r2SCAN+U gives nickel molybdenum oxide (NiMo₂O₆) (Pbcn) a density of 5.87 g/cm³, an energy above competing phases of 62 meV/atom and a states at Fermi level of 0.08 per eV per atom.
DFT (r2SCAN) predicts that sodium lithium iron oxide (Na₃LiFe₄O₁₂) (R3̄) has a density of 3.89 g/cm³, an energy above competing phases of 0 meV/atom and a cohesive energy of 4.40 eV/atom.